Calculated properties

[r2SCAN] elemental silicon-I, oxygen–aluminum complex (O_i–Al_Si), charge -1, C1 but nearly Cs symmetry, atom: the defect's O, with 1 Si and 1 Al as neighbours: single-atom (Einstein) wavenumber (stiffest axis, with all other atoms held) = 1010 cm-1, single-atom (Einstein) wavenumber (middle axis, with all other atoms held) = 226 cm-1, single-atom (Einstein) wavenumber (softest axis, with all other atoms held) = 115 cm-1
[r2SCAN] β-Si3N4 (space group P63/m), C on Si's site next to O on N's site, charge -2, C1 symmetry, atom: the defect's O, with 2 Si as neighbours: single-atom (Einstein) wavenumber (stiffest axis, with all other atoms held) = 1038 cm-1, single-atom (Einstein) wavenumber (middle axis, with all other atoms held) = 409 cm-1, single-atom (Einstein) wavenumber (softest axis, with all other atoms held) = 306 cm-1
[RPBE at r2SCAN's lattice] monoclinic hafnium dioxide (space group P21/c), phosphorus on the oxygen site (PO), charge -1, at a 3-fold site of O, C1 symmetry, atom: the defect's P, with 4 Hf and 7 O as neighbours: single-atom (Einstein) wavenumber (stiffest axis, with all other atoms held) = 510 cm-1
[HSE06 at r2SCAN's lattice] alpha-quartz SiO2 (space group P3221), Al on Si's site next to a vacancy of O, charge +1, C1 symmetry, atom: the defect's Al, with 3 O as neighbours: single-atom (Einstein) wavenumber (stiffest axis, with all other atoms held) = 691 cm-1
[r2SCAN] alpha-Al2O3 (space group R-3c), C on O's site next to N on O's site, charge +3, C1 symmetry, atom: the defect's C, with 1 N, 1 O and 2 Al as neighbours: single-atom (Einstein) wavenumber (stiffest axis, with all other atoms held) = 1146 cm-1, single-atom (Einstein) wavenumber (middle axis, with all other atoms held) = 708 cm-1, single-atom (Einstein) wavenumber (softest axis, with all other atoms held) = 483 cm-1
[r2SCAN] monoclinic zirconium oxide (space group P21/c), titanium–carbon complex (TiZr–CO), charge -2, at a 4-fold site of O, C1 symmetry, atom: the defect's C, with 1 Ti, 3 Zr and 3 O as neighbours (remark: the structure may be metastable in r2SCAN): single-atom (Einstein) wavenumber (stiffest axis, with all other atoms held) = 801 cm-1, single-atom (Einstein) wavenumber (middle axis, with all other atoms held) = 622 cm-1, single-atom (Einstein) wavenumber (softest axis, with all other atoms held) = 600 cm-1
[r2SCAN] 4H-carborundum (space group P63mc), hydrogen–boron complex (H_i–B_Si), 4H polytype, charge 0, C3v symmetry, atom: the defect's B, with 1 H and 3 C as neighbours: single-atom (Einstein) wavenumber (stiffest axis, with all other atoms held) = 723 cm-1, single-atom (Einstein) wavenumber (middle axis, with all other atoms held) = 722 cm-1, single-atom (Einstein) wavenumber (softest axis, with all other atoms held) = 616 cm-1
[r2SCAN] monoclinic gallia, vacancy–nitrogen complex (VO–NO), charge -1, at a 4-fold site of O and a 3-fold site of O, C1 symmetry, atom: the defect's N, with 4 Ga as neighbours: single-atom (Einstein) wavenumber (stiffest axis, with all other atoms held) = 796 cm-1, single-atom (Einstein) wavenumber (middle axis, with all other atoms held) = 587 cm-1, single-atom (Einstein) wavenumber (softest axis, with all other atoms held) = 568 cm-1
[r2SCAN] C (carbon) (space group Fd-3m), oxygen–beryllium complex (OC–BeC), charge -2, Cs symmetry, atom: the defect's O, with 2 C and 1 Be as neighbours: single-atom (Einstein) wavenumber (stiffest axis, with all other atoms held) = 814 cm-1, single-atom (Einstein) wavenumber (middle axis, with all other atoms held) = 799 cm-1, single-atom (Einstein) wavenumber (softest axis, with all other atoms held) = 561 cm-1
[HSE06 at r2SCAN's lattice] sinoite (disilicon dinitride oxide), fluorine on the oxygen site (FO), charge -1, C1 symmetry, atom: the defect's F, with 1 Si as neighbours: single-atom (Einstein) wavenumber (stiffest axis, with all other atoms held) = 465 cm-1